Calculated properties

With LDA, we obtain for Mo₄SeS₂Te₅ in Cm (remark: doubtful: it includes the strain energy of another functional's geometry) an alloy formation enthalpy from the Cm parent compounds Mo₄S₃Te₅ and Mo₄Se₃Te₅ of -4.036 meV per atom.